First-principles data

Crystal	Space group	Case	Functional	Remark	²⁹Si Fermi contact term [MHz]	²⁹Si anisotropic HFCC A<sub>aniso</sub> (A∥ = A<sub>iso</sub> + 2A_aniso) [MHz]
diamond cubic Si	Fd-3m	Si<sub>i</sub>–Sb<sub>Si</sub> complex, charge 0, spin 1/2, about Cs symmetry, nucleus: Si with 4 Si at 2.32 to 2.37 Å, 5.08 Å from the atom with the most spin, mean of 2 alike	PBEsol on HSE06 geometries	the isotropic part lacks core polarization	-40.7	-2.81